- diamond cubic Si (Fd-3m), S on Si's site, in its lowest form at each charge: HSE06 principal value of the isotropic elastic dipole tensor, P, for q = +2 and E_F = E_VBM (positive = expansive) 0.0 eV